Simulation summary

SrFeRuO6 (P312) by r2SCAN+rVV10 (remark: doubtful: it includes the strain energy of another functional's geometry) → excess enthalpy over a mechanical mixture of P-31m SrRu2O6 and P-31m SrFe2O6 -12.49 meV atom⁻¹